bare (010) face of beta-Ga₂O₃, surface O atom (bonded to 2 Ga, and to Si of the adsorbate; 0.2 Å below the adsorbate-free surface's top heavy atom; one of 2 alike) beside reacted SiH3(NiPr2) (split into C6H16NSi (on Ga and O) and H (on Ga)), adsorbed at an areal density of 0.73/nm²
functional: r2SCAN+rVV10
remark: the surface is metastable, as it has a lower form; other products may be lower
minimum O–Ga bond length: 1.91 Å
longest O–Ga bond length: 1.92 Å
O(surface)-Si(adsorbate) bond distance: 1.67 Å